At the r²SCAN level, the 11 non-hydroxyl O atoms (those within 4 Å of the defect) at interstitial H (charge +1; as a hydroxyl; nearest metals Zn at 2.3 Å, In at 2.7 Å, In at 2.7 Å, In at 2.8 Å and Zn at 3.0 Å) in amorphous InGaZnO$_{4}$ cooled from the melt at 3 K/ps (remark: not checked against measurements; a learned potential made the glass; without the cell's charged background, about 0.2 eV higher per unit of positive charge) shows a mean initial-state O 1s binding-energy shift (relative to the same atoms without the defect) of 0.13 eV.